Simulation summary

With r²SCAN, we obtain for AlPdTi2 (space group P4/mmm, tetragonal) a formation energy of -0.54 eV/atom.
With r²SCAN, we obtain for Pt3Rh2Co (space group P21/m, monoclinic) a nearest neighbours (Co–Pt) of 2.66 Å, a nearest neighbours (Rh–Pt) of 2.66 Å and a nearest neighbours (Pt–Pt) of 2.68 Å.
With r²SCAN, we obtain for AlRu4Sc3 (space group Pmmm, orthorhombic) a field gradient Vzz (Al) of 0.69 ×10²¹ V/m², a field gradient's asymmetry (Al) of 0.33, a quadrupole coupling size (Al) of 2.46 MHz and a highest NQR line (Al) of 0.723 MHz.
With r²SCAN, we obtain for C14H17IO3 (space group P-1, triclinic) a r2SCAN gap without the coupling of 4.05 eV.
Calculations on PbFe(SeO4)2 (space group C2/m) with r²SCAN+U yield a mean Bader basin volume (Pb) of 22.3 Å³, a mean Bader basin volume (Fe) of 9.5 Å³, a mean Bader basin volume (Se) of 8.4 Å³ and a mean Bader basin volume (O) of 15.7 Å³.
With r²SCAN, we obtain for GaPd9Mn2 (space group P4/mmm, tetragonal) a states at the Fermi level per eV per atom of its element (Mn 3d) of 0.19, a states at the Fermi level per eV per atom of its element (Pd 4d) of 0.83, a states at the Fermi level per eV per atom of its element (Ga 4s) of 0.086 and a states at the Fermi level per eV per atom of its element (Ga 4p) of 0.20.
Calculations on Ti8GeSi7 (space group P-1, triclinic) with r²SCAN yield an elastic constant (C11) of 266 GPa, an elastic constant (C12) of 78.5 GPa, an elastic constant (C13) of 101 GPa, an elastic constant (C22) of 287 GPa, an elastic constant (C23) of 92.6 GPa and an elastic constant (C33) of 280 GPa.
With HSE06, we obtain for Cu2TiV3P6O24 (space group P1, triclinic) a sizes of the largest moments within atomic spheres (V) of 1.35 μB and a sizes of the largest moments within atomic spheres (Cu) of 0.67 μB.
Calculations on Sn2PdFeNb2 (space group I-42d, tetragonal) with r²SCAN yield a nearest neighbours (Nb–Fe) of 2.56 Å, a nearest neighbours (Fe–Sn) of 2.62 Å and a nearest neighbours (Pd–Sn) of 2.65 Å.
Calculations on C2H3N3OS (space group P-1, triclinic) with r²SCAN+rVV10 yield an electrons per atom (filled shells, N 2p) of 3.7, a band centre from the valence band top (filled shells, N 2p) of -5.98 eV, an electrons per atom (filled shells, S 3p) of 3.9 and a band centre from the valence band top (filled shells, S 3p) of -3.86 eV.
With r²SCAN+U+rVV10, we obtain for VTl2NaCl6 (space group C2/m, monoclinic) a calculated least direct gap of 1.63 eV and a calculated band gap with spin-orbit coupling of 1.51 eV.
With r²SCAN+rVV10, we obtain for PdSe2 (palladium diselenide) (space group Cmce, orthorhombic) (remark: elastically unstable) a density of 6.93 g/cm³. When PdSe2 (distorted pyrite-type orthorhombic, Pbca) is measured, the density is 6.77 g/cm³.